Simulation summary

Within hybrid DFT (HSE06), Pd_Hf in cubic Hf3N4 (I-43d) (x_Pd = 8.33%) (remark: doubtful: the cell isn't fully relaxed) is found to have a theoretical largest Eg near the Fermi energy of 0.555 eV and a theoretical E_LUMO − E_HOMO of 0.000 eV. When undoped Hf3N4 (cubic Th3P4 type, I-43d) is measured, the band gap is 1.8 eV (nearly direct; spectroscopy combined with theory, soft X-ray spectroscopy).
SbSiTe3 (R-3) was studied in r2SCAN+rVV10, where its mh* (harmonic average over directions) equals 0.679 m0.
Ba_Sr in Ge2Pd2Sr (I4/mmm) (1 out of 5) was studied in AM05, where its DOS within ~0.4 eV of EF equals 0.548 states/eV per atom.
Within DFT (r2SCAN), Mg4W3TeO16 (C2) is found to have a cell volume per atom of 10.9 A^3/atom.